Simulation summary

When BaCuPF in P4/nmm is calculated with PBEsol (remark: without LO-TO splitting), the maximum zone-center phonon frequency (no LO-TO splitting) is 291 cm⁻¹.